Computed values

TlSe-type InGaSe2 (I4/mcm), -0.75% biaxial strain in the (110) plane; PET-OMat-S (machine-learned potential); strain energy E_s: 0.505 meV/atom; mean in-plane stress σ_∥ (positive = tensile): -0.427 GPa
cadmium telluride (CdTe), uniaxially strained by -1% along [001]; SCAN; strain energy E_s: 0.323 meV/atom; uniaxial stress σ (positive in tension): -0.246 GPa
monoclinic Si4TaV (P2, No. 3), under biaxial strain of +3% in the (001) plane; PET-MAD-S 1.6 (machine-learned potential); strain energy E_s: 30.35 meV/atom; mean in-plane stress σ_∥ (positive = tensile): 11.38 GPa
rhombohedral BiSb3SeTe5 (R3m, No. 160), under biaxial strain of -1% in the (0001) plane; MACE-MPA-0+D3(BJ) (machine-learned potential); strain energy E_s: 1.102 meV/atom; mean in-plane stress σ_∥ (positive = tensile): -0.570 GPa
orthorhombic Au6GeSn (Pmm2, No. 25), (001) biaxial strain, ε_∥ = -2.4%, ε_⊥ = 0; PET-MAD-S 1.6 (machine-learned potential) (remark: doubtful: it relaxed to a cell whose proportions differ from the given one's by over 8%); strain energy E_s: 19.21 meV/atom; mean in-plane stress σ_∥ (positive = tensile): -7.380 GPa
monoclinic Cu2O2Pb (C2/c, No. 15), under biaxial strain of -0.75% in the (010) plane; SevenNet-0 (machine-learned potential); strain energy E_s: 0.444 meV/atom; mean in-plane stress σ_∥ (positive = tensile): -0.615 GPa
monoclinic Ga2In3Sb5 (Cm, No. 8), uniaxially strained by +1.2% along [100]; PET-MAD-S 1.6+D3(BJ) (machine-learned potential); strain energy E_s: 1.044 meV/atom; uniaxial stress σ (positive in tension): 0.876 GPa
tetragonal Cd3SeTe2 (I-4m2, No. 119), under biaxial strain of +1.6% in the (001) plane; bond-order (force field); strain energy E_s: 2.703 meV/atom; mean in-plane stress σ_∥ (positive = tensile): 0.844 GPa
trigonal N6Nb4TaZr (P3m1, No. 156), under biaxial strain of +0.75% in the (0001) plane; PET-MAD-S 1.6 (machine-learned potential); strain energy E_s: 2.290 meV/atom; mean in-plane stress σ_∥ (positive = tensile): 4.470 GPa
orthorhombic FeMnNi3Pd3 (Amm2, No. 38), (001) biaxial strain, ε_∥ = +3%, ε_⊥ = 0; PET-OMat-S (machine-learned potential); strain energy E_s: 23.94 meV/atom; mean in-plane stress σ_∥ (positive = tensile): 9.061 GPa
orthorhombic Pb2SSe2Sn (Immm, No. 71), under uniaxial strain of +1.5% in the [100] direction, other dimensions fixed; DFT (PBE); strain energy E_s: 1.683 meV/atom; uniaxial stress σ (positive in tension): 1.245 GPa
TiMoN2 (P-6m2), -1.2% uniaxial strain along [1-100]; PET-OMat-S (machine-learned potential); strain energy E_s: 1.925 meV/atom; uniaxial stress σ (positive in tension): -5.243 GPa